formula	system	functional	remark	result
gaseous SiH3(OPh)	name: (phenoxy)silane	r2SCAN-D4//ωB97X-D3(BJ)	not checked against measurements	IE_v 8.43 eV; IP_ad 8.11 eV
MoF3/MoSi2(110) (tetragonal phase, Mo/Si-terminated)	-	detailed balance with unit sticking on RPBE//rev-vdW-DF2	the same calculation in rev-vdW-DF2 missed its lab check on binding energies	log10(kd/s⁻¹) for desorption at 200 °C -10.9; log10(kd/s⁻¹) for desorption at 300 °C -5.9; log10(kd/s⁻¹) for desorption at 400 °C -2.5